Task: estimate the band alignment in DD-RSH-CAM (as a correction to r2SCAN) result for the (001) surface of TlOCl (Pmmn, no. 59) (against: water).
Answer: margin for making hydrogen at pH 7 by DD-RSH-CAM -2.23 eV, margin for making oxygen at pH 7 by DD-RSH-CAM 3.97 eV and limiting margin for splitting neutral water by DD-RSH-CAM -2.23 eV